DFT results

Formula & Case & Functional & Remark & Se share of the CB edge [%] & Conduction band edge spin splitting (minority minus majority) [eV] \\
\hline
β-Ga$_{2}$O$_{3}$ (C2/m) with substitutional Se_Ga at a concentration of 1.6×10²¹ cm⁻³ (4.17% of Ga sites) & periodic supercell, dopant charge state q = 0, site next to 4 O, undoped r2SCAN cell parameters, site point group m, SOC not included & r²SCAN & not checked against measurements; another form is close in energy, and other methods may prefer it & 2.5 & 0.022 \\